Computed values

Q: What does optB88-vdW//rev-vdW-DF2 give for CO2 adsorbed on Ir(111) precovered with 13.6 F per nm² (1.03 nm² cell) (remark: the same calculation in rev-vdW-DF2 missed its lab check on clean surfaces; it binds differently on the clean surface)?
A: The change in adsorption energy from the clean surface (positive if weaker) is -0.61 eV.